First-principles data

the decomposition of surface-bound N<sub>2</sub>H<sub>4</sub> to 2 surface-bound NH<sub>2</sub> fragments on the Ru(10-15) facet was studied in harmonic transition-state theory on rev-vdW-DF2 (remark: this method missed its lab check on barriers), where its log10 of the forward rate coefficient in s⁻¹ at 200 °C equals 10.9, its log10 of the forward rate coefficient in s⁻¹ at 300 °C equals 11.3, its log10 of the forward rate coefficient in s⁻¹ at 400 °C equals 11.7, its log10(k<sub>rev</sub>/s⁻¹) at 300 °C, per site at unit coverages equals -10.9 and its reactive sticking coefficient at 300 °C (log10) equals 0.0.

Within harmonic transition-state theory on rev-vdW-DF2, the H-transfer step from adsorbed CH<sub>3</sub>OH to the Mo(110) surface, CH<sub>3</sub>OH* → CH<sub>3</sub>O* + H* (remark: this method missed its lab check on barriers) is found to have a log10 of the forward rate coefficient in s⁻¹ at 200 °C of 11.6, a log10 of the forward rate coefficient in s⁻¹ at 300 °C of 11.7, a log10 of the forward rate coefficient in s⁻¹ at 400 °C of 11.9, a log10(k<sub>rev</sub>/s⁻¹) at 300 °C, per site at unit coverages of -2.0 and a reactive sticking coefficient at 300 °C (log10) of 0.0.